the reaction CH3C(CH)(CH3)NH2* → CH3C(CH)CH3* + NH2* on Cu(111) / r2SCAN+rVV10//rev-vdW-DF2 (remark: the same calculation in rev-vdW-DF2 missed its lab check) / forward activation barrier from the adsorbed reactant 1.20 eV